Simulation summary

r2SCAN gives Rh$_{6}$Sn$_{5}$B$_{2}$ [P$\bar{6}$2m, hexagonal] (remark: metallic, and in good metals electrons carry most of the heat) an electronic thermal conductivity κ$_{e}$ at 300 K estimated using the Wiedemann-Franz law of 37 W/(m·K), a bulk modulus divided by modulus of rigidity of 2.20, a longitudinal sound velocity of 5.22 km/s, a sound velocity v$_{T}$ (shear mode) of 2.78 km/s, an average sound velocity of 3.10 km/s, a Debye temperature θ$_{D}$ of 365 K and a lower limit of lattice thermal conductivity of 0.94 W/(m·K).
r2SCAN predicts that WMo$_{3}$ [R$\bar{3}$m, rhombohedral] (remark: metallic, and in good metals electrons carry most of the heat) has an electronic thermal conductivity κ$_{e}$ at 300 K estimated using the Wiedemann-Franz law of 130 W/(m·K), a bulk modulus divided by modulus of rigidity of 2.11, a longitudinal sound velocity of 6.11 km/s, a sound velocity v$_{T}$ (shear mode) of 3.29 km/s, an average sound velocity of 3.68 km/s, a Debye temperature θ$_{D}$ of 437 K and a lower limit of lattice thermal conductivity of 1.1 W/(m·K).
r2SCAN gives NaPt$_{3}$B [P6/mmm, hexagonal] (remark: metallic, and in good metals electrons carry most of the heat) an electronic thermal conductivity κ$_{e}$ at 300 K estimated using the Wiedemann-Franz law of 92 W/(m·K), a bulk modulus divided by modulus of rigidity of 4.16, a longitudinal sound velocity of 4.06 km/s, a sound velocity v$_{T}$ (shear mode) of 1.73 km/s, an average sound velocity of 1.96 km/s, a Debye temperature θ$_{D}$ of 237 K and a lower limit of lattice thermal conductivity of 0.69 W/(m·K).
r2SCAN gives Sc$_{3}$GeN$_{2}$ [P6$_{3}$/mmc, hexagonal] (remark: metallic, and in good metals electrons carry most of the heat) an electronic thermal conductivity κ$_{e}$ at 300 K estimated using the Wiedemann-Franz law of 22 W/(m·K), a bulk modulus divided by modulus of rigidity of 1.38, a longitudinal sound velocity of 7.96 km/s, a sound velocity v$_{T}$ (shear mode) of 4.83 km/s, an average sound velocity of 5.34 km/s, a Debye temperature θ$_{D}$ of 659 K and a lower limit of lattice thermal conductivity of 1.7 W/(m·K).
r2SCAN gives YNiCuSi$_{2}$ [I$\bar{4}$m2, tetragonal] (remark: metallic, and in good metals electrons carry most of the heat) an electronic thermal conductivity κ$_{e}$ at 300 K estimated using the Wiedemann-Franz law of 69 W/(m·K), a bulk modulus divided by modulus of rigidity of 1.77, a longitudinal sound velocity of 6.40 km/s, a sound velocity v$_{T}$ (shear mode) of 3.64 km/s, an average sound velocity of 4.04 km/s, a Debye temperature θ$_{D}$ of 487 K and a lower limit of lattice thermal conductivity of 1.2 W/(m·K).
r2SCAN predicts that LaPd$_{2}$Ag$_{3}$ [P6/mmm, hexagonal] (remark: metallic, and in good metals electrons carry most of the heat) has an electronic thermal conductivity κ$_{e}$ at 300 K estimated using the Wiedemann-Franz law of 52 W/(m·K), a bulk modulus divided by modulus of rigidity of 2.75, a longitudinal sound velocity of 4.07 km/s, a sound velocity v$_{T}$ (shear mode) of 2.01 km/s, an average sound velocity of 2.26 km/s, a Debye temperature θ$_{D}$ of 249 K and a lower limit of lattice thermal conductivity of 0.61 W/(m·K).
r2SCAN gives CoAg$_{3}$Zn$_{4}$ [P4/mmm, tetragonal] (remark: metallic, and in good metals electrons carry most of the heat) an electronic thermal conductivity at 300 K from the Wiedemann–Franz law (PBEsol) of 110 W/(m·K), a bulk modulus divided by modulus of rigidity of 2.90, a longitudinal sound velocity of 4.22 km/s, a sound velocity v$_{T}$ (shear mode) of 2.05 km/s, an average sound velocity of 2.30 km/s, a Debye temperature θ$_{D}$ of 280 K and a lower limit of lattice thermal conductivity of 0.77 W/(m·K).
r2SCAN gives Ni$_{5}$Ge$_{3}$ [C2/c, monoclinic] (remark: metallic, and in good metals electrons carry most of the heat) an electronic thermal conductivity at 300 K from the Wiedemann–Franz law (PBEsol) of 21 W/(m·K), a bulk modulus divided by modulus of rigidity of 2.73, a longitudinal sound velocity of 5.48 km/s, a sound velocity v$_{T}$ (shear mode) of 2.72 km/s, an average sound velocity of 3.05 km/s, a Debye temperature θ$_{D}$ of 395 K and a lower limit of lattice thermal conductivity of 1.2 W/(m·K).
r2SCAN predicts that Y$_{6}$S$_{5}$ [C2/m, monoclinic] (remark: metallic, and in good metals electrons carry most of the heat) has an electronic thermal conductivity κ$_{e}$ at 300 K estimated using the Wiedemann-Franz law of 13 W/(m·K), a bulk modulus divided by modulus of rigidity of 1.93, a longitudinal sound velocity of 5.69 km/s, a sound velocity v$_{T}$ (shear mode) of 3.15 km/s, an average sound velocity of 3.51 km/s, a Debye temperature θ$_{D}$ of 370 K and a lower limit of lattice thermal conductivity of 0.84 W/(m·K).
r2SCAN gives CaIr$_{4}$Si$_{3}$ [P4/mmm, tetragonal] (remark: metallic, and in good metals electrons carry most of the heat) an electronic thermal conductivity κ$_{e}$ at 300 K estimated using the Wiedemann-Franz law of 62 W/(m·K), a bulk modulus divided by modulus of rigidity of 2.07, a longitudinal sound velocity of 5.10 km/s, a sound velocity v$_{T}$ (shear mode) of 2.76 km/s, an average sound velocity of 3.08 km/s, a Debye temperature θ$_{D}$ of 365 K and a lower limit of lattice thermal conductivity of 0.94 W/(m·K).
r2SCAN gives Nb$_{2}$MoZn [P4/mmm, tetragonal] (remark: metallic, and in good metals electrons carry most of the heat) an electronic thermal conductivity κ$_{e}$ at 300 K estimated using the Wiedemann-Franz law of 41 W/(m·K), a bulk modulus divided by modulus of rigidity of 2.35, a longitudinal sound velocity of 5.73 km/s, a sound velocity v$_{T}$ (shear mode) of 2.99 km/s, an average sound velocity of 3.34 km/s, a Debye temperature θ$_{D}$ of 392 K and a lower limit of lattice thermal conductivity of 1.0 W/(m·K).
r2SCAN gives NdPd2Si [Pnma] (remark: metallic, and in good metals electrons carry most of the heat) an electronic thermal conductivity κ$_{e}$ at 300 K estimated using the Wiedemann-Franz law of 7.6 W/(m·K), a bulk modulus divided by modulus of rigidity of 2.97, a longitudinal sound velocity of 4.57 km/s, a sound velocity v$_{T}$ (shear mode) of 2.20 km/s, an average sound velocity of 2.48 km/s, a Debye temperature θ$_{D}$ of 279 K and a lower limit of lattice thermal conductivity of 0.71 W/(m·K).
r²SCAN+rVV10 gives La3MgO [Pm-3m] (remark: metallic, and in good metals electrons carry most of the heat) a r²SCAN Wiedemann-Franz electronic thermal conductivity κ$_{el}$ at 300 K of 28 W/(m·K), a bulk modulus divided by modulus of rigidity of 1.73, a longitudinal sound velocity of 4.32 km/s, a sound velocity v$_{T}$ (shear mode) of 2.47 km/s, an average sound velocity of 2.74 km/s, a Debye temperature θ$_{D}$ of 274 K and a lower limit of lattice thermal conductivity of 0.58 W/(m·K).
r2SCAN gives TaAu$_{3}$ [P4/mmm, tetragonal] (remark: metallic, and in good metals electrons carry most of the heat) an electronic thermal conductivity κ$_{e}$ at 300 K estimated using the Wiedemann-Franz law of 61 W/(m·K), a bulk modulus divided by modulus of rigidity of 4.16, a longitudinal sound velocity of 3.53 km/s, a sound velocity v$_{T}$ (shear mode) of 1.51 km/s, an average sound velocity of 1.70 km/s, a Debye temperature θ$_{D}$ of 196 K and a lower limit of lattice thermal conductivity of 0.54 W/(m·K).
r2SCAN predicts that Sc$_{4}$InAl [P$\bar{6}$m2, hexagonal] (remark: metallic, and in good metals electrons carry most of the heat) has an electronic thermal conductivity κ$_{e}$ at 300 K estimated using the Wiedemann-Franz law of 9.9 W/(m·K), a bulk modulus divided by modulus of rigidity of 1.58, a longitudinal sound velocity of 5.76 km/s, a sound velocity v$_{T}$ (shear mode) of 3.38 km/s, an average sound velocity of 3.74 km/s, a Debye temperature θ$_{D}$ of 396 K and a lower limit of lattice thermal conductivity of 0.88 W/(m·K).
r2SCAN gives Ti$_{4}$SnC$_{2}$P [P$\bar{6}$m2, hexagonal] (remark: metallic, and in good metals electrons carry most of the heat) an electronic thermal conductivity κ$_{e}$ at 300 K estimated using the Wiedemann-Franz law of 37 W/(m·K), a bulk modulus divided by modulus of rigidity of 1.42, a longitudinal sound velocity of 7.62 km/s, a sound velocity v$_{T}$ (shear mode) of 4.59 km/s, an average sound velocity of 5.08 km/s, a Debye temperature θ$_{D}$ of 631 K and a lower limit of lattice thermal conductivity of 1.6 W/(m·K).